Simulation summary

According to DFT-r2SCAN, Cu in #225 (under uniaxial strain perpendicular to (111), in-plane lattice parameters fixed) has a d(Cu–Cu) (most elongated Cu–Cu bond, tensile strain ε = 0%) of 2.527 Å, a d(Cu–Cu) (most elongated Cu–Cu bond, tensile strain ε = 1.2%) of 2.547 Å, a d(Cu–Cu) (most elongated Cu–Cu bond, tensile strain ε = 3%) of 2.577 Å, a d(Cu–Cu) (most elongated Cu–Cu bond, tensile strain ε = 6%) of 2.629 Å, a d(Cu–Cu) (most elongated Cu–Cu bond, tensile strain ε = 9%) of 2.680 Å and a d(Cu–Cu) (most elongated Cu–Cu bond, tensile strain ε = 12%) of 2.733 Å.